InGaZnO₄ with an amorphous structure, Zn atom (bonded to 5 O; to 4 O without the defect; 2.61 Å from the defect) at an O vacancy holding two H (charge +2; as one H on metal and a hydroxyl; the missing O was bonded to 2 In, 1 Ga and 1 Zn; nearest metals Ga at 2.0 Å, In at 2.2 Å, Zn at 2.5 Å, In at 2.5 Å and Zn at 3.2 Å) | r²SCAN (remark: such values missed their lab check; a learned potential made the glass; the sign means little, as η is near 1) | quadrupole coupling C_Q of ⁶⁷Zn: 13.7 MHz | field-gradient asymmetry η: 0.94